Computed values

- wurtzite AlN (P63mc), Si on Al's site next to a vacancy of N, charge -1, spin 1/2, about Cs symmetry, nucleus: Al with 3 N at 1.93 to 1.95 Å, 2.71 Å from the atom with the most spin, mean of 2 alike: r²SCAN on HSE06 geometries (remark: the isotropic part lacks core polarization) isotropic ²⁷Al HFCC 293 MHz, axial part b of the aluminum-27 hyperfine interaction (A∥ = A_iso + 2b) 19.6 MHz